Simulation summary

HBr on clean NiAl(110) (coverage 1.08 × 10¹⁴ cm⁻², molecular state) was studied in r2SCAN+rVV10 (remark: at best metastable, as a reacted form is lower in r2SCAN+rVV10), where its shortest bond from adsorbate H to surface Ni equals 2.12 Å and its largest change in Br-H bond length on adsorption equals 0.056 Å.